Compound; Space group; Case; Functional; Remark; Net spin moment (charge +3) [μB]
IGZO; P2/m, No. 10; N dopant on an O site next to a N dopant on an O site, atomically ordered alloy; HSE06 hybrid DFT; N_O–N_O(+3) may not be converged; 1